Relaxed structures from a DFT study of Au on Ga's site at the As core of the 90° Shockley partial in GaAs (F-43m)

They can include metastable forms and reference structures, such as a clean host or a free molecule. Learned potentials proposed many of the starting structures, and made any amorphous part.

The defect in the dipole's cell (As288AuGa287), relaxed in r2SCAN:
576
Lattice="19.6274 -19.6999 0.0151 21.968 19.6999 -0.0305 0 0 16.0337" pbc="T T T"
As 15.672 -13.536 0.025
As 22.623 -13.536 0.006
Ga 17.985 -12.713 0.013
As 10.977 -10.231 0.018
As 17.968 -10.249 0.01
Ga 20.284 -9.434 0.005
As 20.322 -6.974 0.006
As 27.202 -6.988 0.001
Ga 22.638 -6.152 0.002
Ga 29.507 -6.196 0.02
Ga 8.598 -6.117 0.016
Ga 15.702 -6.138 0.001
As 8.506 -3.656 0.016
As 22.757 -3.693 0
As 29.566 -3.742 0.015
Ga 3.814 -2.87 0.011
Ga 18.186 -2.868 0.002
Ga 25.076 -2.864 -0.007
As 18.523 -0.423 0.001
Ga 1.113 0.419 0.011
As 35.517 2.786 0.013
As 21.135 2.871 -0.005
As 14.353 3.002 -0.006
Ga 23.467 3.707 -0.007
Ga 16.64 3.753 -0.001
As 30.618 6.094 0.043
As 16.71 6.187 0.006
As 23.584 6.161 -0.002
Ga 19.006 6.992 -0.002
Ga 25.918 6.97 0.005
Ga 32.958 6.976 0.045
As 12.134 9.413 -0.011
As 19.025 9.437 0.002
As 25.952 9.434 -0.001
Ga 14.431 10.209 0.028
Ga 21.325 10.261 -0.007
Ga 28.281 10.255 0.013
As 21.285 12.715 -0.012
As 28.25 12.724 -0.006
Ga 16.69 13.468 -0.01
Ga 23.588 13.539 -0.014
As 23.478 15.996 -0.025
Ga 18.86 16.786 -0.026
As 3.461 -0.417 0.065
Ga 7.9 0.415 0.063
Ga 30.572 3.597 0.13
As 14.405 12.646 0.07
Ga 31.877 -2.995 0.221
Ga 13.891 0.619 0.256
As 32.431 -0.614 0.741
Ga 11.631 0.614 1.318
As 34.744 -0.598 1.72
Ga 12.178 -6.052 1.946
As 12.237 -3.566 1.857
As 28.756 -0.503 1.949
Ga 24.318 0.426 1.933
As 10.966 2.934 1.899
Au 34.059 3.559 1.937
Ga 8.702 7.016 1.948
As 16.992 -16.817 1.999
Ga 19.287 -15.987 2.009
As 19.168 -13.534 2.01
As 26.045 -13.501 1.989
Ga 14.427 -12.722 2.017
Ga 21.468 -12.714 2.007
As 21.436 -10.26 2.007
As 28.307 -10.255 1.991
As 14.478 -10.237 2.011
Ga 30.616 -9.503 2.003
Ga 9.821 -9.382 2.032
Ga 16.802 -9.419 2.014
Ga 23.735 -9.434 2.007
As 30.608 -7.078 2.01
As 16.845 -6.952 2.019
As 23.763 -6.984 2.006
As 9.827 -6.889 2.017
Ga 26.066 -6.18 2.002
Ga 19.179 -6.146 2.012
As 5.026 -3.673 2.024
As 19.304 -3.687 2.017
As 26.152 -3.728 1.998
Ga 35.107 -3.011 2.002
Ga 21.64 -2.856 2.002
Ga 28.453 -2.947 2.011
Ga 14.677 -2.814 1.981
As 21.963 -0.409 1.984
Ga 17.489 0.422 2.027
Ga 39.278 0.433 1.962
As 4.242 2.874 1.996
As 17.712 2.875 2.005
As 24.622 2.872 1.988
Ga 20.018 3.701 2.003
Ga 26.997 3.663 1.999
Ga 6.492 3.761 1.96
Ga 13.211 3.824 1.974
As 27.091 6.135 2.003
As 34.104 6.101 2.016
As 13.269 6.24 2.004
As 20.128 6.155 2.003
Ga 29.447 6.935 2.045
Ga 15.576 6.986 2.012
Ga 22.44 6.985 2.003
As 15.582 9.42 2.027
As 22.476 9.443 2.001
As 29.468 9.429 2.016
Ga 17.874 10.241 2.008
Ga 24.793 10.266 2.002
As 17.834 12.687 2.005
As 24.764 12.728 1.994
Ga 20.122 13.517 1.995
Ga 27.083 13.563 2.001
As 20.012 15.967 1.98
Ga 22.288 16.814 1.976
As 21.971 19.271 1.976
Ga 32.892 -6.292 2.116
Ga 7.345 -2.799 2.061
As 15.191 -0.399 2.063
Ga 4.643 0.428 2.059
As 32.858 -3.864 2.242
As 7.029 -0.344 2.2
As 31.655 2.738 2.163
Ga 30.974 0.417 2.443
As 11.757 -0.363 3.652
Ga 11.179 -2.758 3.916
As 38.093 -0.441 3.908
Ga 27.631 0.402 3.905
Ga 35.714 0.429 3.868
Ga 9.859 3.809 3.93
As 9.846 6.238 3.946
As 20.446 -16.823 4.012
Ga 22.731 -15.989 4.016
As 15.671 -13.544 3.999
As 22.617 -13.541 4.012
Ga 17.986 -12.721 4.01
Ga 24.906 -12.717 4.007
As 17.97 -10.258 4.011
As 24.863 -10.273 4.008
As 10.975 -10.228 4.041
Ga 27.158 -9.476 3.999
Ga 13.303 -9.38 4.003
Ga 20.285 -9.441 4.011
As 20.325 -6.982 4.011
As 27.156 -7.045 4.006
As 13.325 -6.89 3.986
Ga 29.466 -6.332 4.013
Ga 22.636 -6.154 4.008
Ga 15.68 -6.107 4.021
Ga 8.673 -6.006 4.029
As 29.457 -3.921 4.001
As 36.239 -3.765 4.023
As 22.754 -3.699 4.005
As 15.776 -3.639 4.031
As 8.696 -3.495 4.03
Ga 3.788 -2.882 4.017
Ga 25.068 -2.878 4
Ga 18.157 -2.848 4.018
As 3.451 -0.426 4.015
As 25.332 -0.427 3.976
Ga 1.129 0.423 3.99
Ga 20.864 0.423 4.02
As 28.106 2.826 4.04
As 14.286 2.879 3.962
As 21.146 2.872 4.005
As 35.444 2.851 3.951
As 7.575 2.996 3.987
Ga 16.583 3.691 4.004
Ga 23.48 3.702 3.998
Ga 37.745 3.69 3.968
As 16.682 6.143 4.014
As 23.596 6.163 4.002
Ga 12.138 7.022 4.005
Ga 18.984 6.963 4.007
Ga 25.931 6.981 4.003
Ga 32.954 6.981 3.977
As 12.129 9.447 4.011
As 19.014 9.414 4.007
As 25.974 9.453 4.002
Ga 14.44 10.198 4.039
Ga 21.314 10.247 4.006
Ga 28.307 10.294 4.01
As 21.276 12.702 4
As 28.308 12.782 4
Ga 16.69 13.487 4.015
Ga 23.577 13.529 3.995
As 23.46 15.984 3.984
Ga 18.858 16.814 3.975
As 18.511 -0.405 4.071
Ga 14.056 0.411 4.054
Ga 30.527 3.598 4.107
As 30.609 6.095 4.071
As 14.424 12.625 4.078
Ga 31.665 -3.036 4.244
Ga 8.06 0.61 4.273
As 31.139 -0.639 4.762
Ga 10.314 0.608 5.338
As 28.842 -0.627 5.763
As 34.778 -0.481 5.911
Ga 39.254 0.421 5.919
As 10.944 2.928 5.911
As 16.975 -16.824 6.008
Ga 19.28 -15.994 6.015
As 19.16 -13.539 6.017
As 26.044 -13.5 6.024
Ga 14.504 -12.713 6.006
Ga 21.464 -12.721 6.018
As 21.43 -10.266 6.018
As 28.308 -10.257 6.004
As 14.482 -10.238 6.003
Ga 30.61 -9.481 6.032
Ga 9.816 -9.38 6.038
Ga 16.811 -9.428 6.012
Ga 23.73 -9.442 6.011
As 30.604 -7.053 6.04
As 16.851 -6.965 6.01
As 23.753 -6.994 6.014
As 9.825 -6.89 6.036
Ga 19.183 -6.153 6.013
Ga 26.058 -6.203 6.012
Ga 12.174 -6.054 6.01
As 26.123 -3.759 6.012
As 5.003 -3.701 6.014
As 19.31 -3.696 6.01
As 12.227 -3.563 6.005
Ga 28.423 -3.029 5.987
Ga 21.646 -2.865 6.011
Ga 35.078 -2.941 6.01
Ga 7.311 -2.821 6.014
As 21.973 -0.418 6.019
Ga 4.478 0.426 6.044
Ga 24.294 0.436 6.001
As 4.237 2.883 6.007
As 17.693 2.867 6.013
As 24.599 2.88 6.017
Ga 13.233 3.724 5.973
Ga 20.012 3.689 6.007
Ga 26.953 3.694 6.011
Ga 34.246 3.685 5.977
Ga 6.5 3.763 6.017
As 20.124 6.147 6.011
As 13.257 6.169 5.994
As 27.079 6.156 6.017
As 34.15 6.152 5.992
Ga 8.707 7.008 5.966
Ga 15.557 6.964 6.019
Ga 22.438 6.973 6.007
Ga 29.431 6.964 6.039
As 15.576 9.404 6.04
As 22.473 9.432 6.008
As 29.46 9.447 6.025
Ga 17.871 10.223 6.011
Ga 24.79 10.252 6.005
As 17.841 12.667 6.007
As 24.756 12.714 5.999
Ga 20.12 13.526 6.001
Ga 27.072 13.541 5.997
As 20.01 15.982 5.986
Ga 22.291 16.823 5.986
As 21.982 19.283 5.961
Ga 32.9 -6.289 6.093
Ga 14.638 -2.785 6.058
As 6.766 -0.405 6.096
Ga 17.326 0.424 6.071
As 31.908 2.829 6.129
As 32.866 -3.858 6.171
As 14.93 -0.335 6.197
Ga 32.547 0.449 6.441
As 10.193 -0.391 7.655
Ga 10.822 -2.784 7.916
As 25.502 -0.421 7.94
Ga 27.901 0.418 7.897
Ga 35.929 0.394 7.864
Ga 9.875 3.779 7.929
As 20.44 -16.824 8.021
Ga 22.728 -15.99 8.024
As 15.678 -13.534 8.021
As 22.623 -13.535 8.022
Ga 17.997 -12.713 8.024
Ga 24.904 -12.675 8.016
As 10.981 -10.257 8.038
As 17.967 -10.251 8.023
As 24.878 -10.233 8.017
Ga 13.314 -9.424 8.013
Ga 20.284 -9.434 8.022
Ga 27.182 -9.434 8.008
As 20.322 -6.975 8.023
As 27.202 -6.988 8.018
As 13.353 -6.946 7.992
Ga 22.639 -6.152 8.02
Ga 29.507 -6.198 8.037
Ga 8.597 -6.116 8.039
Ga 15.7 -6.144 8.018
As 36.228 -3.795 7.998
As 8.506 -3.656 8.037
As 15.825 -3.685 8.015
As 22.761 -3.692 8.019
As 29.564 -3.742 8.03
Ga 3.813 -2.87 8.028
Ga 18.185 -2.87 8.02
Ga 25.082 -2.862 8.011
As 18.523 -0.425 8.02
As 38.229 -0.438 7.956
Ga 1.111 0.419 8.028
Ga 20.847 0.423 8.005
As 35.447 2.828 7.996
As 7.63 2.888 7.997
As 21.132 2.871 8.018
As 28.187 2.857 7.981
As 14.353 3.002 8.011
Ga 23.464 3.706 8.018
Ga 37.758 3.707 7.99
Ga 16.639 3.754 8.016
As 30.606 6.102 8.046
As 9.84 6.21 7.965
As 16.71 6.187 8.024
As 23.584 6.161 8.017
Ga 32.948 6.946 8.008
Ga 12.139 6.985 7.996
Ga 19.006 6.992 8.015
Ga 25.918 6.972 8.021
As 12.134 9.413 8.006
As 19.025 9.437 8.019
As 25.951 9.435 8.018
Ga 14.431 10.208 8.044
Ga 21.324 10.262 8.011
Ga 28.279 10.254 8.028
As 21.284 12.717 8.006
As 28.25 12.723 8.012
Ga 16.69 13.465 8.005
Ga 23.587 13.54 8.003
As 23.477 15.997 7.992
Ga 18.85 16.798 7.99
As 3.46 -0.416 8.084
Ga 7.902 0.416 8.079
Ga 30.602 3.614 8.092
As 14.405 12.645 8.086
Ga 31.876 -3.01 8.23
Ga 13.891 0.619 8.274
As 32.432 -0.621 8.732
Ga 11.632 0.615 9.333
As 34.728 -0.614 9.746
As 12.236 -3.573 9.874
As 10.966 2.934 9.916
As 16.985 -16.818 10.018
Ga 19.289 -15.984 10.025
As 19.169 -13.532 10.027
As 26.045 -13.501 10.006
Ga 14.473 -12.754 10.033
Ga 21.472 -12.712 10.025
As 14.465 -10.267 10.027
As 21.438 -10.258 10.023
As 28.307 -10.254 10.008
Ga 30.617 -9.503 10.02
Ga 9.823 -9.402 10.05
Ga 16.798 -9.439 10.031
Ga 23.738 -9.431 10.024
As 30.607 -7.078 10.026
As 16.838 -6.968 10.036
As 23.768 -6.979 10.023
As 9.829 -6.904 10.035
Ga 19.174 -6.155 10.029
Ga 26.073 -6.172 10.019
Ga 12.177 -6.06 9.963
As 5.026 -3.674 10.04
As 19.302 -3.693 10.034
As 26.166 -3.716 10.016
Ga 35.107 -3.032 10.019
Ga 21.64 -2.859 10.02
Ga 28.472 -2.929 10.031
Ga 14.675 -2.818 9.998
As 28.792 -0.474 9.967
As 21.967 -0.411 10.002
Ga 17.487 0.421 10.045
Ga 24.326 0.427 9.95
Ga 39.273 0.43 9.979
As 4.247 2.875 10.011
As 17.708 2.874 10.022
As 24.637 2.872 10.006
Ga 34.164 3.567 10.017
Ga 20.013 3.702 10.021
Ga 27.019 3.664 10.017
Ga 6.497 3.762 9.975
Ga 13.211 3.824 9.991
As 27.094 6.135 10.02
As 34.102 6.07 10.015
As 13.269 6.24 10.021
As 20.128 6.155 10.021
Ga 8.703 7.016 9.965
Ga 15.576 6.987 10.029
Ga 22.439 6.986 10.02
As 15.582 9.421 10.044
As 22.475 9.443 10.018
As 29.467 9.425 10.033
Ga 17.874 10.24 10.024
Ga 24.791 10.267 10.019
As 17.834 12.686 10.021
As 24.764 12.729 10.011
Ga 20.12 13.523 10.011
Ga 27.082 13.562 10.018
As 20.007 15.976 9.996
Ga 22.287 16.814 9.993
As 21.967 19.272 9.994
Ga 32.892 -6.296 10.133
Ga 7.344 -2.797 10.078
As 15.19 -0.402 10.08
Ga 4.644 0.429 10.075
Ga 29.447 6.934 10.061
As 7.03 -0.343 10.216
As 31.712 2.772 10.158
As 32.854 -3.866 10.258
Ga 31.041 0.396 10.473
As 11.754 -0.364 11.668
Ga 11.177 -2.759 11.931
As 38.082 -0.432 11.926
Ga 27.648 0.407 11.923
Ga 35.692 0.415 11.891
Ga 9.86 3.81 11.947
As 20.455 -16.823 12.021
Ga 22.738 -15.987 12.028
As 15.676 -13.548 12.036
As 22.618 -13.539 12.03
Ga 17.995 -12.722 12.032
Ga 24.907 -12.716 12.024
As 17.969 -10.261 12.031
As 24.865 -10.271 12.025
Ga 27.16 -9.474 12.016
Ga 13.305 -9.397 12.027
Ga 20.286 -9.441 12.028
As 20.326 -6.983 12.028
As 27.159 -7.042 12.023
As 13.323 -6.903 12.002
Ga 29.469 -6.329 12.03
Ga 22.638 -6.153 12.025
Ga 15.678 -6.115 12.038
Ga 8.673 -6.009 12.042
As 29.462 -3.916 12.02
As 36.239 -3.771 12.042
As 22.758 -3.698 12.021
As 15.774 -3.645 12.047
As 8.695 -3.498 12.044
Ga 3.788 -2.883 12.032
Ga 18.155 -2.851 12.034
Ga 25.075 -2.875 12.017
As 3.453 -0.426 12.029
As 25.345 -0.422 11.991
Ga 1.132 0.423 12.005
Ga 20.863 0.422 12.035
As 28.155 2.828 12.047
As 14.284 2.879 11.979
As 21.147 2.872 12.018
As 35.421 2.854 12.013
As 7.576 2.996 12.004
Ga 16.581 3.691 12.021
Ga 23.481 3.701 12.01
Ga 37.758 3.691 11.992
As 16.681 6.143 12.031
As 9.846 6.238 11.963
As 23.598 6.162 12.018
Ga 32.952 6.928 12.045
Ga 12.138 7.022 12.022
Ga 18.983 6.964 12.023
Ga 25.933 6.982 12.022
As 12.129 9.447 12.028
As 19.013 9.414 12.024
As 25.973 9.453 12.018
Ga 21.313 10.248 12.021
Ga 28.306 10.291 12.03
As 21.276 12.702 12.013
As 28.308 12.779 12.016
Ga 16.691 13.482 12.033
Ga 23.577 13.529 12.012
As 23.46 15.984 11.999
Ga 18.853 16.818 11.993
As 10.983 -10.27 12.05
As 18.509 -0.407 12.086
Ga 14.054 0.411 12.07
As 30.603 6.092 12.098
Ga 14.44 10.199 12.056
As 14.423 12.626 12.097
Ga 30.593 3.603 12.173
Ga 31.671 -3.035 12.265
Ga 8.06 0.61 12.288
As 31.158 -0.632 12.797
Ga 10.316 0.608 13.357
As 28.85 -0.621 13.784
As 34.774 -0.498 13.929
Ga 39.26 0.419 13.94
As 10.943 2.929 13.928
As 16.996 -16.826 14.015
Ga 19.291 -15.994 14.022
As 19.161 -13.539 14.04
As 26.044 -13.5 14.041
Ga 14.507 -12.713 14.049
Ga 21.464 -12.72 14.037
As 21.431 -10.264 14.035
As 28.308 -10.257 14.021
As 14.483 -10.238 14.029
Ga 30.61 -9.481 14.049
Ga 9.819 -9.389 14.048
Ga 16.811 -9.427 14.035
Ga 23.731 -9.441 14.028
As 16.852 -6.965 14.028
As 23.755 -6.992 14.031
As 9.826 -6.896 14.042
Ga 19.184 -6.153 14.03
Ga 26.06 -6.201 14.03
Ga 12.174 -6.056 14.024
As 26.127 -3.756 14.03
As 5.003 -3.701 14.029
As 19.31 -3.696 14.026
As 12.226 -3.564 14.019
Ga 28.428 -3.024 14.007
Ga 35.078 -2.951 14.029
Ga 21.646 -2.864 14.026
Ga 7.311 -2.821 14.029
As 21.973 -0.418 14.032
Ga 24.295 0.437 14.012
As 4.237 2.883 14.023
As 17.692 2.867 14.028
As 24.606 2.88 14.022
Ga 13.232 3.724 13.99
Ga 20.012 3.69 14.021
Ga 26.965 3.691 14.018
Ga 6.5 3.763 14.034
As 20.124 6.148 14.026
As 13.257 6.169 14.011
As 27.082 6.154 14.033
Ga 8.707 7.007 13.983
Ga 15.556 6.965 14.036
Ga 22.438 6.974 14.022
As 22.473 9.432 14.023
As 29.461 9.443 14.042
Ga 17.871 10.223 14.029
Ga 24.79 10.252 14.023
As 17.841 12.667 14.026
As 24.756 12.713 14.014
Ga 20.121 13.524 14.015
Ga 27.072 13.541 14.013
As 20.012 15.978 13.998
Ga 22.292 16.822 14.002
As 21.986 19.281 13.974
As 30.603 -7.054 14.057
Ga 32.898 -6.288 14.112
Ga 14.637 -2.786 14.072
As 6.768 -0.406 14.111
Ga 4.478 0.427 14.06
Ga 17.325 0.424 14.086
Ga 34.27 3.675 14.105
As 34.157 6.144 14.058
Ga 29.435 6.959 14.083
As 15.575 9.404 14.057
As 32.864 -3.859 14.195
As 14.929 -0.335 14.212
As 31.921 2.832 14.202
Ga 32.558 0.45 14.497
As 10.191 -0.391 15.674
Ga 10.823 -2.784 15.932
Ga 27.883 0.418 15.921
Ga 35.965 0.396 15.853
Ga 9.873 3.778 15.947
As 20.441 -16.824 16.037
Ga 22.726 -15.991 16.041
Ga 24.903 -12.676 16.033
As 24.878 -10.234 16.034
Ga 13.313 -9.41 16.037
Ga 27.181 -9.434 16.024
As 13.354 -6.935 16.007
As 36.231 -3.795 16.019
As 15.827 -3.68 16.03
As 38.247 -0.461 15.973
As 25.49 -0.424 15.954
Ga 20.847 0.424 16.018
As 7.628 2.888 16.016
As 28.159 2.854 15.996
Ga 37.765 3.698 15.991
As 9.84 6.209 15.982
Ga 12.139 6.985 16.013
